fourth transition state in the aqueous cleavage of the Sn-O bond of Sn(OH)3-OGa(OH)2(H2O) (a cluster model of an oxide of In, Ga, Zn or Sn, such as IGZO or ITO) by H2O2 (keeping its O-O bond), 3 further explicit waters, etchant at 1 mol/L, a path on which the metal first binds the new group; at this point: Sn-O breaks | ωB97M-V/SMD//B3LYP-D4 | intrinsic atomic orbital charge on the central Sn 1.96 e | intrinsic atomic orbital charge on the leaving O -0.72 e